Simulation summary

r²SCAN predicts that an added Ge atom in Ta2C (space group P-3m1) (having taken the site of one C, which it pushed off) has a partial charge on germanium from Bader analysis of -1.00 e, an atomic magnetic moment of germanium of 0 μ_B, a relaxation volume of 16.1 Å3, a minimum Ge-Ta distance of 2.35 angstrom and a minimum Ge-C distance of 2.57 angstrom.

r2SCAN on r2SCAN+rVV10 geometries predicts that a surface Ge atom (bonded to 3 Ge, and to I of the adsorbate; 0.7 Å below the adsorbate-free surface's top heavy atom; one of 4 alike) beside reacted SiI4 (split into I2Si (on Ge) and 2 × I (on Ge)) on pristine p(2×2)-reconstructed Ge(100) with buckled dimers (θ = 0.78 nm⁻²) (remark: other products may be lower) has a Bader charge on Ge in the ground state of 0.14 e, a q_Bader(Ge) with the core hole (hole charge included) of -0.15 e and a spread of the Ge 3d5/2 initial-state shifts across like atoms (highest minus lowest) of 0.17 eV.

r²SCAN gives a Ge_La-Ge_La pair in A-type La2O3 (charge 0, atom: Ge with 3 O at 1.91 to 2.07 Å, part of the defect) a ground-state Bader charge of Ge of 1.26 e.

r²SCAN gives interstitial Ge diffusion in hexagonal MoC (space group P-6m2, no. 187) a Bader charge on Ge at the saddle point of 0.25 e, a magnetic moment of Ge at the transition state of 0 μ_B, a relaxation volume ΔV_rel at the transition state of 17.3 Å3, a minimum Ge-C distance at the transition state of 2.01 angstrom and a minimum Ge-Mo distance at the transition state of 2.28 angstrom.

r²SCAN predicts that the Rh_Ge defect in argutite (GeO2) (charge -1, atom: Ge with 6 O at 1.84 to 1.92 Å, 2.9 Å from the defect) has a ground-state Bader charge of Ge of 2.59 e and a change in Ge Bader charge relative to the perfect crystal of 0.01 e.

r²SCAN predicts that the Ge_W defect in cubic W (space group Pm-3n, no. 223) (lowest-energy inequivalent site) has a partial charge on germanium from Bader analysis of -0.64 e, an atomic magnetic moment of germanium of 0 μ_B, a relaxation volume of -2.8 Å3 and a minimum Ge-W distance of 2.81 angstrom.

r²SCAN gives Ge diffusion via vacancies in cubic HfC (space group Fm-3m, no. 225) (on the Hf sublattice, in a pair with one Hf vacancy) a QTAIM charge of Ge in the ground-state configuration of 0.72 e, a Ge magnetic moment in the lowest-energy configuration of 0 μ_B, a ground-state relaxation volume of -4.4 Å3 and a d_min(Ge-C) in the lowest-energy configuration of 2.12 angstrom.